Calculated properties

At the HSE06 on r²SCAN geometries level, a Zn atom (bonded to 4 O; 3.60 Å from the defect) at an O vacancy holding two H (charge 0; as two H on metals; the missing O was bonded to 2 In and 1 Zn; nearest metals In at 2.0 Å, Zn at 2.1 Å, In at 2.1 Å, Zn at 3.6 Å and Zn at 3.6 Å) in a-InGaZnO4 at a low density of 5.53 g/cm³ (remark: such values missed their lab check; a learned potential made the glass) shows a ⁶⁷Zn NQCC (C_Q) of -21.3 MHz.

According to r2SCAN, a Zn atom (bonded to 5 O; 3.16 Å from the defect) at interstitial H (charge -1; as H on metal; nearest metals In at 1.8 Å, In at 2.0 Å, Zn at 3.0 Å, Zn at 3.0 Å and Zn at 3.2 Å) in non-crystalline In–Ga–Zn oxide with [In]:[Ga]:[Zn] = 1:1:4 (remark: such values missed their lab check; a learned potential made the glass; usually not the lowest form at this charge; includes a lasting rearrangement of the glass) has a ⁶⁷Zn NQCC (C_Q) of -13.0 MHz and a quadrupolar asymmetry parameter ηQ of 0.70.

According to LAK on r²SCAN geometries, a Zn atom (bonded to 4 O at 1.95 to 2.05 Å) in amorphous In-Zn mixed oxide with a molar In-to-Zn ratio of 1:1 (defect-free, quenched sample 2) (remark: such values missed their lab check; a learned potential made the glass) has a ⁶⁷Zn NQCC (C_Q) of 27.2 MHz.

At the LAK on r²SCAN geometries level, a Zn atom (bonded to 4 O; 3.28 Å from the defect) at an O vacancy holding one H (charge +1; as H on metal; the missing O was bonded to 1 Ga and 3 Zn; nearest metals Zn at 1.8 Å, Zn at 1.9 Å, Zn at 2.3 Å, Ga at 2.8 Å and Zn at 3.3 Å) in non-crystalline In–Ga–Zn oxide with [In]:[Ga]:[Zn] = 1:3:6 (remark: such values missed their lab check; a learned potential made the glass) shows a ⁶⁷Zn NQCC (C_Q) of -16.0 MHz.

According to LAK on r²SCAN geometries, a Zn atom (bonded to 4 O; 2.64 Å from the defect) at interstitial H (charge +1; as a hydroxyl; nearest metals Ga at 2.2 Å, Zn at 2.4 Å, Zn at 2.5 Å, Zn at 2.6 Å and Ga at 2.7 Å) in amorphous Ga-Zn mixed oxide with a molar Ga-to-Zn ratio of 1:1 (remark: such values missed their lab check; a learned potential made the glass) has a ⁶⁷Zn NQCC (C_Q) of -32.1 MHz.

According to r2SCAN, a Zn atom (bonded to 5 O; 3.70 Å from the defect) at an O vacancy (charge +2; the missing O was bonded to 1 In, 1 Ga and 2 Zn; nearest metals In at 2.2 Å, Zn at 2.6 Å, Zn at 2.8 Å, Ga at 2.9 Å and Zn at 3.0 Å) in non-crystalline In–Ga–Zn oxide with [In]:[Ga]:[Zn] = 5:1:6 (remark: such values missed their lab check; a learned potential made the glass; the structure isn't a minimum in HSE06) has a ⁶⁷Zn NQCC (C_Q) of 13.7 MHz and a quadrupolar asymmetry parameter ηQ of 0.65.

At the LAK on r²SCAN geometries level, a Zn atom (bonded to 4 O; 3.88 Å from the defect) at interstitial H (charge -1; as H on metal; nearest metals Zn at 1.6 Å, Ga at 1.8 Å, In at 3.0 Å, In at 3.2 Å and Zn at 3.3 Å) in non-crystalline In–Ga–Zn oxide with [In]:[Ga]:[Zn] = 2:1:1 (remark: such values missed their lab check; a learned potential made the glass; usually not the lowest form at this charge) shows a ⁶⁷Zn NQCC (C_Q) of -15.2 MHz.

According to r2SCAN, a Zn atom (bonded to 4 O; 3.75 Å from the defect) at an O vacancy (charge 0; the missing O was bonded to 3 In; nearest metals In at 1.3 Å, In at 1.9 Å, In at 2.6 Å, In at 3.6 Å and Zn at 3.8 Å) in non-crystalline In–Ga–Zn oxide with [In]:[Ga]:[Zn] = 3:1:2 (remark: such values missed their lab check; a learned potential made the glass) has a ⁶⁷Zn NQCC (C_Q) of -27.5 MHz and a quadrupolar asymmetry parameter ηQ of 0.40.

At the r2SCAN level, a Zn atom (bonded to 4 O; 3.55 Å from the defect) at an O vacancy (charge 0; the missing O was bonded to 2 In and 2 Zn; nearest metals In at 1.7 Å, Zn at 2.3 Å, In at 2.5 Å, Zn at 2.6 Å and Zn at 3.1 Å) in amorphous In-Zn mixed oxide with a molar In-to-Zn ratio of 1:3 (remark: such values missed their lab check; a learned potential made the glass; it may ionize in a larger cell; includes a lasting rearrangement of the glass; the sign means little, as η is near 1) shows a ⁶⁷Zn NQCC (C_Q) of 6.6 MHz and a quadrupolar asymmetry parameter ηQ of 0.99.

According to r2SCAN, a Zn atom (bonded to 4 O; to 5 O without the defect; 3.03 Å from the defect) at an O vacancy holding two H (charge 0; as two H on metals; the missing O was bonded to 1 In and 2 Zn; nearest metals Zn at 2.2 Å, In at 2.2 Å, Zn at 2.4 Å, In at 2.9 Å and Zn at 3.2 Å) in non-crystalline In–Ga–Zn oxide with [In]:[Ga]:[Zn] = 2:1:3 (remark: such values missed their lab check; a learned potential made the glass) has a ⁶⁷Zn NQCC (C_Q) of -14.0 MHz and a quadrupolar asymmetry parameter ηQ of 0.70.

According to LAK on r²SCAN geometries, a Zn atom (neighbours O at 1.94, 2.01 and 2.04 Å; H at 1.67 Å; nearest metal Ga at 2.85 Å; 1.67 Å from the defect) at interstitial H (charge -1; as H on metal; nearest metals Zn at 1.7 Å, Ga at 1.9 Å, Ga at 2.5 Å, Ga at 2.8 Å and Zn at 3.1 Å) in non-crystalline In–Ga–Zn oxide with [In]:[Ga]:[Zn] = 1:2:1 (remark: such values missed their lab check; a learned potential made the glass; usually not the lowest form at this charge; includes a lasting rearrangement of the glass) has a ⁶⁷Zn NQCC (C_Q) of 22.3 MHz and a quadrupolar asymmetry parameter ηQ of 0.50.

According to HSE06 on r²SCAN geometries, a Zn atom (bonded to 3 O at 1.82 to 2.04 Å) in non-crystalline In–Ga–Zn oxide with [In]:[Ga]:[Zn] = 1:1:2 (defect-free, quenched sample 4) (remark: such values missed their lab check; a learned potential made the glass) has a ⁶⁷Zn NQCC (C_Q) of 48.5 MHz.

According to LAK on r²SCAN geometries, a Zn atom (bonded to 5 O; 3.29 Å from the defect) at interstitial H (charge -1; as H on metal; nearest metals Zn at 1.6 Å, In at 2.0 Å, Zn at 2.3 Å, Zn at 2.8 Å and In at 3.3 Å) in amorphous In-Zn mixed oxide with a molar In-to-Zn ratio of 1:2 (remark: such values missed their lab check; a learned potential made the glass; usually not the lowest form at this charge) has a ⁶⁷Zn NQCC (C_Q) of 12.7 MHz.

According to HSE06 on r²SCAN geometries, a Zn atom (bonded to 3 O and 1 H; to 4 O without the defect; 1.75 Å from the defect) at an O vacancy holding one H (charge +1; as H on metal; the missing O was bonded to 4 Zn; nearest metals Zn at 1.8 Å, Zn at 1.8 Å, Zn at 2.4 Å, Zn at 2.9 Å and Zn at 3.1 Å) in amorphous In-Zn mixed oxide with a molar In-to-Zn ratio of 1:5 (remark: such values missed their lab check; a learned potential made the glass) has a ⁶⁷Zn NQCC (C_Q) of 10.9 MHz.

At the r2SCAN level, a Zn atom (bonded to 4 O at 1.91 to 2.06 Å) (the higher in coupling of 2 such) in amorphous Ga-Zn oxide (Ga:Zn = 1:5) (defect-free, quenched sample 2) (remark: such values missed their lab check; a learned potential made the glass) shows a ⁶⁷Zn NQCC (C_Q) of 23.5 MHz and a quadrupolar asymmetry parameter ηQ of 0.29.

At the HSE06 on r²SCAN geometries level, a Zn atom (bonded to 6 O; to 4 O without the defect; 3.99 Å from the defect) at an O vacancy (charge +2; the missing O was bonded to 3 Ga; nearest metals Ga at 1.7 Å, Ga at 1.9 Å, Zn at 3.1 Å, Zn at 3.3 Å and Ga at 3.4 Å) in amorphous In-Ga-Zn oxide (In:Ga:Zn = 1:3:2) (remark: such values missed their lab check; a learned potential made the glass; includes a lasting rearrangement of the glass) shows a ⁶⁷Zn NQCC (C_Q) of 17.2 MHz.

According to r²SCAN with semicore states, a Zn atom (bonded to 4 O at 1.87 to 2.19 Å) in non-crystalline In–Ga–Zn oxide with [In]:[Ga]:[Zn] = 4:1:1 (defect-free, quenched sample 1) (remark: such values missed their lab check; a learned potential made the glass) has a ⁶⁷Zn NQCC (C_Q) of 30.6 MHz.

At the LAK on r²SCAN geometries level, a Zn atom (bonded to 4 O at 1.94 to 2.06 Å) in non-crystalline In–Ga–Zn oxide with [In]:[Ga]:[Zn] = 4:2:3 (defect-free, quenched sample 6) (remark: such values missed their lab check; a learned potential made the glass) shows a ⁶⁷Zn NQCC (C_Q) of -21.3 MHz.